First-principles data

r2SCAN run on a-InGaZnO (In:Ga:Zn = 1:2:1), O atom (bonded to 3 Ga; to 2 Ga and 1 Zn without the defect; 2.80 Å from the defect) at interstitial H (charge -1; as H on metal; nearest metals Zn at 1.5 Å, Ga at 2.1 Å, In at 3.3 Å, Zn at 3.4 Å and Ga at 3.5 Å) (remark: not checked against measurements; a learned potential made the glass; usually not the lowest form at this charge; includes a lasting rearrangement of the glass; without the cell's charged background, about 0.2 eV higher per unit of positive charge; with the core hole its sign may differ) finished: initial-state ΔBE(O 1s) vs. the O mean in the defect-free film = -0.13 eV, initial-state contribution to the O 1s binding energy shift, referenced to the same atom with no defect present = 0.02 eV
B2GP-PLYP-D3(BJ)//ωB97X-D3(BJ) run on gaseous RuFCl2⁺, triplet, cation of: dichlorofluororuthenium (remark: a ground state's spin is unsure) finished: ΔE_elec (quintet − triplet) = 0.11 eV
ωB97M-V//ωB97X-D3(BJ) run on gas-phase dissociative ionization e⁻ + ZnMe(NC4H8) → Zn(NC4H8)⁺ + CH3 + 2 e⁻, ligand: pyrrolidino (remark: not checked against measurements) finished: thermodynamic threshold energy at 0 K = 10.28 eV
HSE06 ΔSCF on r2SCAN+rVV10 geometries run on amorphous SiO2 with 4.1 Si-CH3 groups/nm², F atom (bonded to Si of the surface) of reacted BF3 (split into CH3BF2 (with CH3 from the slab, with no bond to the surface) and F (on Si)), coverage = 0.69/nm2 (remark: its lab check passed, but had no case like this; one small patch, and a learned potential made the glass; other products may be lower) finished: F 1s XPS peak position on a binding-energy scale zeroed at the adsorbate-free surface's vacuum level and calibrated with one measured line = 691.61 eV
LAK ΔSCF on r2SCAN geometries run on amorphous Al2O3 between Mo(110) electrodes with 6.2 more O per nm², O atom (bonded to 1 Si at 1.64 Å and 2 Al at 1.82 to 1.95 Å; bonded to the added Si; 3.9 Å into the amorphous Al2O3 from the electrode's outer plane) at Si on Al's site (2.9 Å into the amorphous Al2O3 from the electrode's outer plane) in a stack (remark: atoms' shifts narrowly missed their lab check; one small model of the interface; the stack has a lower, rebuilt form; includes a wider rearrangement of the stack; the shift's zero is unsure by a few tenths of an eV) finished: O 1s BE shift (reference: mean peak position in defect-free amorphous Al2O3, 3–5.5 Å from the metal) = 1.75 eV
r2SCAN with semicore states run on low-density amorphous InGaZnO4 (5.53 g/cm³), O atom (bonded to 2 Ga and 1 Zn at 1.84 to 2.02 Å), pristine structure from quench run 7 (remark: such values missed their lab check; a learned potential made the glass) finished: ¹⁷O quadrupolar coupling constant C_Q = 4.08 MHz
transition-state theory on optB88-vdW//r2SCAN+rVV10 run on bare Ru(0001), HfCl4 adsorbed on a full inhibitor layer of C6H6 (bound by C6H6 → C6H6*; 2.5 per nm²), less one molecule per cell,, 1.57 nm² cell (remark: not checked against measurements; the inhibitors move aside, over an unknown barrier; with estimated vibrations) finished: activation energy of non-dissociative desorption at 250 °C (Arrhenius) = 2.27 eV, log10 of the rate coefficient for molecular desorption in s⁻¹ at 150 °C = -10.1, log10 of the rate coefficient for molecular desorption in s⁻¹ at 250 °C = -4.9, log10 of the rate coefficient for molecular desorption in s⁻¹ at 350 °C = -1.4
r2SCAN+rVV10 run on clean C54 TiSi2(001) surface, Cl atom (bonded to Si; Cl-Si 2.05 Å; one of 2 alike) of intact adsorbed Si2Cl6, coverage = 0.64/nm2 (remark: the thin slab distorts; the surface is metastable, as it has a lower form; partly dissociated, with a bond stretched by over 18%; at best metastable, as a reacted form is lower; a bond of the surface opens) finished: height above the topmost non-hydrogen atom of the adsorbate-free surface = 5.1 Å
RPBE run on Si vacancy on the Si-terminated C40-VSi2(10-11) surface, outermost atoms shifted to the lowest-energy configuration found without enlarging the as-cut cell (remark: the same calculation in r2SCAN missed its lab check on pure metals' adatoms; uses lower magnetic states in which it wasn't relaxed; this form of the face wouldn't be stable in equilibrium; the path runs obliquely to this direction) finished: migration energy Em for motion along [010] = 1.09 eV, activation energy for diffusion along [010] (formation + migration), stoichiometric crystal at 300 °C = 1.49 eV, hopping barrier across [010] = 1.09 eV, diffusion activation energy Q = E_f + Em across [010], stoichiometric crystal at 300 °C = 1.49 eV
r2SCAN run on NiAl (Pm-3m), free-standing 1.07 nm thick (111) film, 13 atomic layers, both faces Al-terminated finished: g(EF), electronic density of states per atom at the Fermi level = 0.250 states/(eV atom)
r2SCAN-D4//ωB97X-D3(BJ) run on gas-phase dissociative electron attachment e⁻ + Mo(tBu)Cl5 → Mo(tBu)Cl4⁻ + Cl (remark: not checked against measurements; the neutral has a lower form) finished: thermodynamic threshold energy at 0 K = -1.71 eV
ωB97M-V/SMD//B3LYP-D4 run on seventh transition state in the aqueous cleavage of the Si-N bond of Si(NH2)F2-NH2 (a cluster model of silicon nitride) by F⁻, 3 further explicit waters, etchant at 1 mol/L, associative path; at this point: Si-N breaks finished: Wiberg bond order between the central Si and the leaving N = 0.13, intrinsic atomic orbital (IAO) charge on the Si center = 1.93 e, partial charge on the leaving nitrogen from intrinsic atomic orbital analysis = -0.83 e
r2SCAN+rVV10 run on bare Cu(111) surface, reaction [C4H9O3P]H* + Hf(NEtMe)4 → [C4H9O3P]Hf(NEtMe)3* + HNEtMe (Hf(NEtMe)4 = tetrakis(ethylmethylamido)hafnium) at a full inhibitor layer of butylphosphonic acid (bound by BuPO3H2 → PC4H10O3* + ½ H2; 5.4 per nm²), less one molecule per cell,, 1.48 nm² of surface per supercell (remark: not checked against measurements; a chelated product may be lower; a product has no bond to the surface, and might desorb; the reference layer relaxed to a lower form) finished: ΔE, separated reactants → adsorbed products = -0.18 eV
transition-state theory on r2SCAN+rVV10 (no better than guessing on published processes) run on clean TiN(100) vs. a-SiO2 with 4.1 OH/nm², initial uptake of MoOCl4 after the inhibitor acetylacetone (enol) (100 Pa; a layer with a one-molecule gap in each cell wherever it stays), under 10 Pa of precursor (remark: this method missed its lab check on sticking probabilities; first steps on ideal surfaces, not a film's selectivity; one patch of a glass that a learned potential made; the slab has a lower form; this approach missed its lab check on selectivity; uptake on TiN(100) may be too high) finished: lg of the uptake rate on TiN(100) relative to that on SiO2, at 250 °C = 1.2, lg of the uptake rate on TiN(100) relative to that on SiO2, at 400 °C = 1.8, lg of the uptake rate on TiN(100) relative to that on SiO2, at 550 °C = 2.3
PBEsol on r2SCAN geometries run on TiB2 (titanium diboride) (P6/mmm), W diffusion via vacancies, at a Ti lattice site with a paired Ti vacancy, rich limits bounded by the pure elements or by spontaneously forming vacancies, no competing compounds included (remark: the same calculation in r2SCAN missed its lab check; may not be converged with the cell's size; diffusion in real samples may be far faster) finished: activation energy of diffusion with equilibrium vacancies, Ti-rich = 13.00 eV, activation energy of diffusion with equilibrium vacancies, B-rich = 9.61 eV
r2SCAN-D4//ωB97X-D3(BJ) run on gaseous SiCl2(SMe), name: dichloro(methanethiolato)silicon (remark: not checked against measurements) finished: ionization energy without geometry relaxation = 8.27 eV, adiabatic IE = 7.18 eV, EA_vert = 1.42 eV, EA_adiab = 2.39 eV, VDE of the anion = 3.19 eV
r2SCAN+rVV10 run on bare WC(0001), ending in W, reaction aniline → C6H6N* + H* (by C-H scission), 0.88 nm² of surface per supercell (remark: not checked against measurements) finished: reaction energy from the separated reactants to the adsorbed products, with the surface annealed = -3.39 eV
r2SCAN run on W solute at the Σ9(221)[1-10] STGB in bcc Mo, A = 0.89 nm² per solute (remark: this method missed its lab check) finished: E_seg,min (from a bulk Mo substitutional site, negative if bound) = 0.00 eV
RPBE on r2SCAN+rVV10 geometries run on one Na atom on free-standing monolayer 1H-WSe2 with O in place of one Se of the upper face (remark: not checked against measurements) finished: penetration barrier from above, relative to the landing site = 5.66 eV, out-of-plane diffusion barrier across the sheet from the bottom side, from the landing site = 5.25 eV
r2SCAN+rVV10 run on non-crystalline HfO2 with 6.7 surface OH groups per square nanometer, reaction MoO2Cl2 → MoO2Cl* + Cl*, 1.19 nm² of surface per supercell (remark: this method missed its lab check on barriers; a higher saddle may lie on the way; one patch of a glass that a learned potential made; other bonds change too; the saddle may be that of another motion) finished: activation energy from the adsorbed state = 0.19 eV, TS energy relative to separated reactants = -1.74 eV
PBEsol run on polar orthorhombic HfO2 (space group 29) with cation-site Ni at 9.38% and compensating O vacancies on 4.69% of the O sublattice, fully relaxed Hf29Ni3O61 supercell, one special quasi-random structure (remark: not checked against measurements; the gap is narrow, which makes responses unsure) finished: arithmetic mean of the Voigt and Reuss bulk moduli = 194 GPa, modulus of rigidity (Hill average) = 85 GPa
HSE06 on r2SCAN geometries run on a-InGaZnO (In:Ga:Zn = 10:1:1), In atom (bonded to 5 O; 3.02 Å from the defect) at interstitial H (charge +1; as a hydroxyl; nearest metals In at 2.7 Å, In at 2.7 Å, In at 2.8 Å, In at 2.8 Å and In at 2.9 Å) (remark: such values missed their lab check, which had only other elements; a learned potential made the glass) finished: nuclear quadrupole interaction constant C_Q(¹¹⁵In) = -111 MHz
transition-state theory on rev-vdW-DF2//r2SCAN+rVV10 run on Si(001)-(2×1) with all other surface sites capped by H, reaction NH3(g) → NH2* + H* (dissociative adsorption) at the two atoms of one dimer (bare Si and bare Si), slab model with a 2.36 nm² lateral cell (remark: r2SCAN+rVV10 missed its lab check on barriers) finished: log10(rate/s⁻¹) per free site from the gas at 1 Torr, 1000 °C = 4.6, log10 of the rate coefficient in s⁻¹ for crossing the barrier out of the adsorbed state at 400 °C = 8.3, log10 of the rate coefficient in s⁻¹ for crossing the barrier out of the adsorbed state at 600 °C = 9.3, log10 of the rate coefficient in s⁻¹ for crossing the barrier out of the adsorbed state at 800 °C = 10.0, log10 of the rate coefficient in s⁻¹ for crossing the barrier out of the adsorbed state at 1000 °C = 10.5
r2SCAN+rVV10 run on non-crystalline TiO2 with 4.1 surface OH groups per square nanometer, reaction O-H* + TiCl4 → O-TiCl3* + HCl at a full inhibitor layer of acetic acid (bound by AcOH + OH* → C2H3O2* + H2O; 4.1 per nm²), less one molecule per cell,, 1.46 nm² of surface per supercell (remark: one patch of a glass that a learned potential made) finished: net Bader charge of the reacting O atom at the TS = -1.19 e, net Bader charge of the reacting H atom at the TS = 0.56 e, net Bader charge of the reacting Ti atom at the TS = 2.10 e, net Bader charge of the reacting Cl atom at the TS = -0.65 e